Compound & Symmetry & System & Theory & Remark & Net spin on the atom (in its Voronoi cell) [electrons] \\
\hline
4H-SiC & - & V$_{\mathrm{C}}$–As$_{\mathrm{Si}}$ pair, 4H polytype, charge +2, spin 1/2, on the hexagonal site of C and the hexagonal site of Si, about C3v symmetry, nucleus: Si with 4 C at 1.87 to 1.93 Å, 5.33 Å from the atom with the most spin, mean of 6 alike & PBEsol on HSE06 geometries & - & 0.003 \\
diamond cubic Si & Fd-3m & In on Si's site next to a vacancy of Si, charge 0, spin 1/2, about C2h symmetry, nucleus: In with 6 Si at 2.85 to 2.87 Å, part of the defect, 2.85 Å from the atom with the most spin & r2SCAN on HSE06 geometries & sensitive to the k-mesh & -0.012 \\
monoclinic HfO2 & P21/c & Sn on Hf's site next to interstitial H, charge 0, spin 1/2, about C1 symmetry, nucleus: Hf with 7 O at 2.06 to 2.23 Å, 3.95 Å from the atom with the most spin & DD-PBE0 on HSE06 geometries & this charge is never the stable one & 0.007 \\
β-Si$_3$N$_4$ & - & Pt$_{\mathrm{Si}}$, charge -3, spin 1/2, about C1 symmetry, nucleus: Si with 4 N at 1.66 to 1.77 Å, 3.26 Å from the atom with the most spin & DD-PBE0 on HSE06 geometries & - & 0.007 \\